With DFT (r2SCAN), we obtain for RhGaCl$_6$ in Fdd2 a r2SCAN starting-point direct band gap of 2.27 eV.